Calculated properties

Q: What does LAK on r2SCAN geometries give for an In atom (bonded to 5 O; to 6 O without the defect; 3.65 Å from the defect) at an O vacancy holding one H (charge +1; as H on metal; the missing O was bonded to 2 In and 2 Ga; nearest metals Ga at 1.8 Å, Ga at 2.6 Å, In at 2.7 Å, Ga at 3.5 Å and Ga at 3.5 Å) in amorphous In-Ga oxide (In:Ga = 2:1) (remark: such values missed their lab check, which had only other elements; a learned potential made the glass; includes a lasting rearrangement of the glass)?
A: The ¹¹⁵In quadrupolar coupling constant C_Q is -272 MHz.

Q: What does LAK on r2SCAN geometries give for an In atom (bonded to 6 O at 2.13 to 2.37 Å) in amorphous InZnO_x (In/Zn = 2/1) (undefected host, quenched structure no. 8) (remark: such values missed their lab check, which had only other elements; a learned potential made the glass)?
A: The ¹¹⁵In quadrupolar coupling constant C_Q is 154 MHz.

Task: estimate the LAK on r2SCAN geometries result for an In atom (bonded to 5 O; to 6 O without the defect; 3.34 Å from the defect) at interstitial H (charge -1; as a hydroxyl; nearest metals In at 2.7 Å, In at 2.7 Å, In at 2.9 Å, In at 3.3 Å and In at 3.3 Å) in amorphous In-Zn oxide (In:Zn = 5:1) (remark: such values missed their lab check, which had only other elements; a learned potential made the glass; metals trap two of the electrons, and in HSE06 such forms are almost never as stable as charge +1; includes a lasting rearrangement of the glass).
Answer: ¹¹⁵In quadrupolar coupling constant C_Q -247 MHz

Q: What does r²SCAN give for an In atom (neighbours O at 2.11, 2.14, 2.16, 2.21, 2.28 and 2.44 Å; nearest metal Ga at 3.15 Å; 3.12 Å from the defect) at interstitial H (charge +1; as a hydroxyl; nearest metals Zn at 2.2 Å, In at 2.4 Å, In at 2.6 Å, Ga at 2.6 Å and In at 2.9 Å) in amorphous In-Ga-Zn oxide (In:Ga:Zn = 3:1:1) (remark: such values missed their lab check, which had only other elements; a learned potential made the glass)?
A: The ¹¹⁵In quadrupolar coupling constant C_Q is -219 MHz and the ηQ is 0.58.

Task: estimate the HSE06 on r2SCAN geometries result for an In atom (bonded to 6 O; 3.50 Å from the defect) at an O vacancy holding one H (charge -1; as H on metal; the missing O was bonded to 3 Ga; nearest metals Ga at 2.0 Å, Ga at 2.0 Å, Ga at 2.6 Å, In at 3.2 Å and Ga at 3.3 Å) in amorphous InGaO_x (In/Ga = 1/2) (remark: such values missed their lab check, which had only other elements; a learned potential made the glass; metals trap two of the electrons, and in HSE06 such forms are almost never as stable as charge +1; the sign means little, as η is near 1).
Answer: ¹¹⁵In quadrupolar coupling constant C_Q -291 MHz

Task: estimate the LAK on r2SCAN geometries result for an In atom (with a share of the trapped electrons; neighbours O at 2.16, 2.17, 2.18 and 2.26 Å; nearest metal In at 2.92 Å; 2.58 Å from the defect) at interstitial H (charge -1; as a hydroxyl; nearest metals In at 2.6 Å, In at 2.7 Å, In at 2.7 Å, In at 2.7 Å and In at 2.9 Å) in non-crystalline In2O3 (remark: such values missed their lab check, which had only other elements; a learned potential made the glass; it may ionize in a larger cell; metals trap two of the electrons, and in HSE06 such forms are almost never as stable as charge +1; the sign means little, as η is near 1).
Answer: ¹¹⁵In quadrupolar coupling constant C_Q 174 MHz and ηQ 0.86

Task: estimate the LAK on r2SCAN geometries result for an In atom (bonded to 5 O; to 6 O without the defect; 2.50 Å from the defect) at an O vacancy (charge 0; the missing O was bonded to 2 In and 2 Ga; nearest metals Ga at 1.7 Å, In at 2.3 Å, Ga at 2.4 Å, In at 2.5 Å and Ga at 3.5 Å) in amorphous InGaO_x (In/Ga = 3/1) (remark: such values missed their lab check, which had only other elements; a learned potential made the glass; the structure isn't a minimum in HSE06; it may ionize in a larger cell).
Answer: ¹¹⁵In quadrupolar coupling constant C_Q -248 MHz

Q: What does HSE06 on r2SCAN geometries give for an In atom (bonded to 4 O; to 5 O without the defect; 2.21 Å from the defect) at an O vacancy (charge +2; the missing O was bonded to 1 In, 1 Ga and 1 Zn; nearest metals Ga at 2.1 Å, Zn at 2.1 Å, In at 2.2 Å, Ga at 3.1 Å and Ga at 3.3 Å) in amorphous In-Ga-Zn-O (In:Ga:Zn = 3:2:1) (remark: such values missed their lab check, which had only other elements; a learned potential made the glass; the sign means little, as η is near 1)?
A: The ¹¹⁵In quadrupolar coupling constant C_Q is 193 MHz.

Q: What does r²SCAN give for an In atom (bonded to 5 O; to 6 O without the defect; 2.13 Å from the defect) at an O vacancy (charge +2; the missing O was bonded to 4 In; nearest metals In at 2.1 Å, In at 2.2 Å, In at 2.5 Å, In at 2.6 Å and Zn at 3.4 Å) in amorphous In-Ga-Zn-O (In:Ga:Zn = 10:1:1) (remark: such values missed their lab check, which had only other elements; a learned potential made the glass; the sign means little, as η is near 1)?
A: The ¹¹⁵In quadrupolar coupling constant C_Q is 160 MHz and the ηQ is 0.92.